Formula  Space group  Functional  E_f [eV per atom]
orthorhombic Ga3AlP2Sb2  Pmm2, orthorhombic  DFT (PBEsol)  -0.2
tetragonal Hf2Zr2VMoNi2  I4mm, tetragonal  DFT (PBEsol)  -0.2